An O atom (bonded to 3 Ga; 2.29 Å from the defect) at interstitial H (charge -1; as H on metal; nearest metals Ga at 1.6 Å, Ga at 2.8 Å, Ga at 2.9 Å, Ga at 3.0 Å and Ga at 3.2 Å) in amorphous form of Ga₂O₃ was studied in DFT-r2SCAN (remark: not checked against measurements; a learned potential made the glass; usually not the lowest form at this charge; without the cell's charged background, about 0.2 eV higher per unit of positive charge; with the core hole its sign may differ), where its initial-state chemical shift of the O 1s binding energy from its mean in the defect-free film equals -0.37 eV and its initial-state oxygen 1s core-electron binding energy minus that of the same atom without the defect equals -0.37 eV.
An O atom (bonded to 1 In and 3 Ga; to 1 In and 2 Ga without the defect; 3.87 Å from the defect) at an O vacancy (charge 0; the missing O was bonded to 1 In and 2 Ga; nearest metals In at 1.6 Å, Ga at 1.7 Å, Ga at 2.4 Å, Ga at 3.2 Å and Ga at 3.7 Å) in In-Ga-O in the amorphous phase (In:Ga at. ratio 1:2) was studied in DFT-r2SCAN (remark: not checked against measurements; a learned potential made the glass; with the core hole its sign may differ), where its initial-state chemical shift of the O 1s binding energy from its mean in the defect-free film equals 0.39 eV and its initial-state oxygen 1s core-electron binding energy minus that of the same atom without the defect equals 0.33 eV.
An O atom (bonded to 1 In and 2 Ga; 2.59 Å from the defect) at interstitial H (charge -1; as a hydroxyl; nearest metals Ga at 2.2 Å, Ga at 2.7 Å, Ga at 2.7 Å, Ga at 2.8 Å and In at 3.0 Å) in a-In–Ga–Zn–O with cation ratio In:Ga:Zn = 1:4:1 was studied in DFT-r2SCAN (remark: not checked against measurements; a learned potential made the glass; metals trap two of the electrons, and in HSE06 such forms are almost never as stable as charge +1; includes a lasting rearrangement of the glass; without the cell's charged background, about 0.2 eV higher per unit of positive charge; with the core hole its sign may differ), where its initial-state chemical shift of the O 1s binding energy from its mean in the defect-free film equals -0.34 eV and its initial-state oxygen 1s core-electron binding energy minus that of the same atom without the defect equals -0.18 eV.
Within DFT-r2SCAN, an O atom (bonded to 4 In; 3.72 Å from the defect) at an O vacancy holding one H (charge +1; as H on metal; the missing O was bonded to 4 In; nearest metals In at 2.0 Å, In at 2.3 Å, In at 2.5 Å, In at 2.9 Å and Zn at 3.4 Å) in In-Zn-O in the amorphous phase (In:Zn at. ratio 5:1) (remark: not checked against measurements; a learned potential made the glass; without the cell's charged background, about 0.2 eV higher per unit of positive charge; with the core hole its sign may differ) is found to have an initial-state chemical shift of the O 1s binding energy from its mean in the defect-free film of 0.25 eV and an initial-state oxygen 1s core-electron binding energy minus that of the same atom without the defect of 0.09 eV.
Within DFT-r2SCAN, an O atom (bonded to 1 In, 1 Ga and 2 Zn; 2.80 Å from the defect) at interstitial H (charge +1; as a hydroxyl; nearest metals Ga at 2.3 Å, Ga at 2.6 Å, In at 2.8 Å, Zn at 2.9 Å and In at 3.0 Å) in melt-quenched amorphous InGaZnO₄ (quench rate 3 K/ps) (remark: not checked against measurements; a learned potential made the glass; includes a lasting rearrangement of the glass; without the cell's charged background, about 0.2 eV higher per unit of positive charge; with the core hole its sign may differ) is found to have an initial-state chemical shift of the O 1s binding energy from its mean in the defect-free film of 0.01 eV and an initial-state oxygen 1s core-electron binding energy minus that of the same atom without the defect of -0.01 eV.
An O atom (of a hydroxyl; neighbours Ga at 1.83 Å (which has 4 O), Zn at 1.98 Å (4 O); H at 1.002 Å; 1.0 Å from the defect) at an O vacancy holding two H (charge +2; as one H on metal and a hydroxyl; the missing O was bonded to 2 Ga and 1 Zn; nearest metals Ga at 1.9 Å, Ga at 1.9 Å, Ga at 2.9 Å, Zn at 3.0 Å and Zn at 3.3 Å) in Ga-Zn-O in the amorphous phase (Ga:Zn at. ratio 1:2) was studied in DFT-r2SCAN (remark: not checked against measurements; a learned potential made the glass; without the cell's charged background, about 0.2 eV higher per unit of positive charge; with the core hole its sign may differ), where its initial-state chemical shift of the O 1s binding energy from its mean in the defect-free film equals 0.49 eV and its initial-state oxygen 1s core-electron binding energy minus that of the same atom without the defect equals 0.41 eV.
Within DFT-r2SCAN, an O atom (bonded to 2 In and 2 Zn; 3.83 Å from the defect) at interstitial H (charge +1; as a hydroxyl; nearest metals Zn at 2.3 Å, Zn at 2.4 Å, In at 2.6 Å, In at 2.8 Å and In at 2.9 Å) in In-Zn-O in the amorphous phase (In:Zn at. ratio 1:3) (remark: not checked against measurements; a learned potential made the glass; without the cell's charged background, about 0.2 eV higher per unit of positive charge; with the core hole its sign may differ) is found to have an initial-state chemical shift of the O 1s binding energy from its mean in the defect-free film of 0.33 eV and an initial-state oxygen 1s core-electron binding energy minus that of the same atom without the defect of 0.17 eV.